{"compound": "amorphous phase of In-Ga-Zn-O with 10:1:1 cation stoichiometry", "system": "O atom (bonded to 4 In at 2.15 to 2.33 Å), defect-free quenched configuration #4", "method": "LAK on r2SCAN geometries", "remark": "such values missed their lab check; a learned potential made the glass", "quadrupole coupling C_Q of ¹⁷O [MHz]": -2.15}